First-principles data

DFT (PBEsol) gives HfPtSi (P-62m, #189) (at the lattice parameters of TiPtSi) a shear modulus (Hill average) of 127.8 GPa, a Young's modulus (Hill average) of 334.7 GPa, an elastic constant C11 of 448.5 GPa, an elastic constant C12 of 213.6 GPa, an elastic constant C13 of 223.1 GPa and an elastic constant C33 of 416.0 GPa.

MACE-MPA-0 (machine-learned potential) predicts that Ca₃LaPd₄ (P4/mmm, #123) has a shear modulus (Hill average) of 21.30 GPa, a Young's modulus (Hill average) of 56.67 GPa, an elastic constant C11 of 84.02 GPa, an elastic constant C12 of 41.75 GPa, an elastic constant C13 of 40.55 GPa and an elastic constant C33 of 86.96 GPa.

Stillinger-Weber (force field) gives CdHg₃Zn₃Se₇ (R3m, #160) a shear modulus (Hill average) of 23.95 GPa, a Young's modulus (Hill average) of 63.21 GPa, an elastic constant C11 of 100.9 GPa, an elastic constant C12 of 44.87 GPa, an elastic constant C13 of 37.44 GPa and an elastic constant C33 of 87.42 GPa.

DFT (r2SCAN) predicts that RbBe₄As₃ (P4/mmm, #123) (at the lattice parameters of CsBe₄As₃) has a shear modulus (Hill average) of 29.21 GPa, a Young's modulus (Hill average) of 70.39 GPa, an elastic constant C11 of 129.0 GPa, an elastic constant C12 of 2.72 GPa and an elastic constant C13 of 11.75 GPa.

PET-OMat-S (machine-learned potential) gives Sr₂LiAgIn₄Pb₂ (Amm2, #38) a shear modulus (Hill average) of 15.19 GPa, a Young's modulus (Hill average) of 39.58 GPa, a Poisson's ratio (Hill average) of 0.303, a longitudinal speed of sound in a polycrystal of 2.814 km/s, a transverse speed of sound in a polycrystal of 1.497 km/s and an elastic Debye temperature of 163.0 K.

PET-OMat-S (machine-learned potential) predicts that Fe₅Sn (P-3m1, #164) has a shear modulus (Hill average) of 51.20 GPa, a Young's modulus (Hill average) of 134.7 GPa, an elastic constant C11 of 226.5 GPa, an elastic constant C12 of 86.17 GPa, an elastic constant C13 of 59.91 GPa and an elastic constant C33 of 230.5 GPa.

MACE-MPA-0 (machine-learned potential) gives Co₃Pd₂ (P4/mmm, #123) (at the lattice parameters of Co₃Ni₂) a shear modulus (Hill average) of 170.9 GPa, a Young's modulus (Hill average) of 456.5 GPa, an elastic constant C11 of 771.1 GPa, an elastic constant C12 of 263.4 GPa, an elastic constant C13 of 370.3 GPa and an elastic constant C33 of 609.4 GPa.

rev-vdW-DF2 gives LaH₂Br (R-3m, #166) a shear modulus (Hill average) of 20.36 GPa, a Young's modulus (Hill average) of 50.76 GPa, an elastic constant C11 of 106.2 GPa, an elastic constant C12 of 29.30 GPa and an elastic constant C13 of 9.34 GPa.

PET-OMat-S (machine-learned potential) predicts that PuOs2Ge2 (I4/mmm) has a shear modulus (Hill average) of 57.01 GPa, a Young's modulus (Hill average) of 151.8 GPa, an elastic constant C11 of 205.2 GPa, an elastic constant C12 of 102.5 GPa, an elastic constant C13 of 128.5 GPa and an elastic constant C33 of 229.9 GPa.

BEEF-vdW predicts that NS2 (Im-3) has a shear modulus (Hill average) of 3.06 GPa, a Young's modulus (Hill average) of 7.76 GPa, an elastic constant C11 of 11.61 GPa, an elastic constant C12 of 2.58 GPa and an elastic constant C44 of 2.34 GPa.

PET-OMat-S (machine-learned potential) gives Ca2CoPdZn (Imm2) a shear modulus (Hill average) of 25.51 GPa, a Young's modulus (Hill average) of 67.09 GPa, a Poisson's ratio (Hill average) of 0.315, a longitudinal speed of sound in a polycrystal of 4.322 km/s, a transverse speed of sound in a polycrystal of 2.245 km/s and an elastic Debye temperature of 273.8 K.

CHGNet 0.3.0 (machine-learned potential) gives In₂NbSbO₈ (P2, #3) a shear modulus (Hill average) of 43.87 GPa, a Young's modulus (Hill average) of 118.2 GPa, a Poisson's ratio (Hill average) of 0.347, a longitudinal speed of sound in a polycrystal of 5.457 km/s, a transverse speed of sound in a polycrystal of 2.644 km/s and an elastic Debye temperature of 380.0 K.